Simulation summary

Crystal	Space group	System	lab value	Method	Remark	Result
Mn₂CoAl	#216	Au atom occupying a Co lattice site (Au_Co), x_Au = 12.5%	-	rVV10	doubtful: the moment doesn't fit the electron count, so bands are partly filled on this k-mesh	total spin magnetic moment of the cell 39.54 μB; max. atomic spin moment m_s 2.630 μB
YbAl3B4O12	R32	neutral Al vacancy, 40-atom cell, from the pure elements	-	r2SCAN	-	E_f 14.4 eV
MoSi7C8	P3m1	In substituting for Si (site 4 of 7), 4.76% In	-	HSE06	-	N(E) within ~0.4 eV of E_F 0.096 states/eV per atom
CaAu₃Zn₃	-	(0001)-cut slab, ≈10-Å-thick layer with the outermost Ca substituted by Sr, indices in the ordered crystal's lattice basis	-	r2SCAN	-	N(E) within ~0.2 eV of E_F 0.356 states/eV per atom
LiNbO3-type magnesium metatitanate	#161	-	MgTiO3 (R-3): band gap 3.7 eV (298 K)	r²SCANh	-	theoretical max. energy gap near E_F 4.842 eV; theoretical occupied-unoccupied gap 4.842 eV
barium thioaluminate	#125	-	-	HSE06	-	a-axis length 7.805 angstrom; unit-cell parameter c 5.906 angstrom; theoretical density 2.949 g cm⁻³; mean nearest-neighbor separation 2.403 angstrom; average nearest-neighbor distance around Ba (CN = 8) 3.297 angstrom
LaIr₂B₂N	#139	Pb atom occupying an Ir lattice site (Pb_Ir), on 1 of 10 sublattice sites	-	BEEF-vdW	-	N(E) within ~0.4 eV of E_F 0.336 states/eV per atom
Ti₆Cu₄In₅Pb	#38	-	-	r2SCAN	-	N(E) within ~0.4 eV of E_F 0.686 states/eV per atom
TaCo₃	#194	(0001) slab, d_slab = 8.2 Å	-	SOGGA	-	vacuum work function 4.9 eV
K4ZnSb2	R-3m	-	-	HSE06	-	volume per atom 44 Å^3/atom
LiAuHg₄In₂S₈	#6	-	-	r2SCAN	-	E_form -0.5 eV per atom
Rb₂CdF₂Cl₂	-	(100)-cut slab, ≈9-Å-thick layer with the outermost Cd substituted by Cu, indices in the ordered crystal's lattice basis	-	HSE06	-	max. atomic spin moment m_s 0.768 μB
RbNaIrF₆	#149	neutral Na self-interstitial (Naᵢ), 27-atom cell, μ_i = μ_i(pure element)	-	PET-OMat-S (machine-learned potential)	-	E_f -2.9 eV
VPtSe₄	-	atomically thin sheet	-	HSEsol	doubtful	ionization energy 5.7 eV
Cd₄SnS₄Se	#8	neutral vacancy on the S sublattice (V_S) (site 3 of 4), 30-atom cell, μ_i = μ_i(pure element)	-	r2SCAN	-	E_f 3.3 eV
NaAg₂TlSe₂	#164	-	-	HISS+SOC	-	theoretical smallest direct gap 0.932 eV
Sr₂TiOsO₆	#225	neutral vacancy on the O sublattice (V_O), 40-atom cell, μ_i = μ_i(pure element)	-	HSE06	doubtful: it includes the strain energy of another functional's geometry	E_f 4.3 eV
BaPdSe2	Cmcm	-	-	PET-OMat-S+D3(BJ) (machine-learned potential)	-	E_form -1.1 eV per atom
KAg2VO4	I-42m	(100) surface, 11.6 Å film	-	r2SCAN	-	surface energy γ 0.4 J m⁻²
MgPdGa	#62	(010) slab, d_slab = 8.3 Å	-	r²SCAN+SOC	doubtful	N(E) within ~0.2 eV of E_F 0.315 states/eV per atom
Rh₆NiAl₅	#65	-	-	PBEsol+SOC	-	magnetic moment per atom 0.1 μB/atom
YInSnBr₆	#149	-	-	r2SCAN	-	direction-averaged hole mass m_h (harmonic mean) 1.311 mₑ; modulus of rigidity (Hill average) 4.09 GPa; Young's modulus (Voigt–Reuss–Hill average) 11.23 GPa; C11 26.80 GPa; C12 19.46 GPa
AgCN4H4	P-1	neutral nitrogen-on-silver antisite defect, 40-atom supercell, referenced to the pure elements	-	r²SCAN+D3(BJ)	-	E_f 3.7 eV
Ni₂GaGeO₆	#146	-	-	r2SCAN	-	a-axis length 4.936 angstrom; unit-cell parameter c 13.33 angstrom
NbNi₄Ag	#216	-	-	LDA	-	highest Γ-point phonon frequency of the simulation cell 421.2 1/cm; Hill-averaged Poisson ratio 0.304; isotropic aggregate V_P 6.178 km s⁻¹; isotropic aggregate V_S 3.277 km s⁻¹; Debye temperature derived from elastic moduli 477.4 K
RhAuCu2	P4/mmm	-	-	PET-OMAD-S (machine-learned potential)	without LO-TO splitting	highest optical phonon frequency at Γ 232 1/cm
Zr4NS	-	(110) film, about 8 Å thick ({100} on the underlying tetragonal axes), with Te for the outermost S	-	r2SCAN	-	N(E) within ~0.2 eV of E_F 0.719 states/eV per atom
Cd2ZnSSe2	Pm	I substituting for Se (site 3 of 4), 1 in 8	-	HSE06	-	theoretical max. energy gap near E_F 1.462 eV; theoretical occupied-unoccupied gap 0.000 eV
NbW6Mo	P4/mmm	Ta substituting for Nb, 1 in 4	-	r2SCAN	-	substitution energy E_sub -0.1 eV
Ba3In2Sb4	C2/m	-	-	AM05	doubtful: it includes the strain energy of another functional's geometry	E_form -0.8 eV per atom
Ta3W2C5	Immm	(010) surface, 4.4 Å film	-	r2SCAN	-	theoretical bandgap 0.0 eV
PtPd₄Cu₄	#139	(100) slab, d_slab = 8.0 Å	-	r²SCAN+SOC	-	vacuum work function 4.8 eV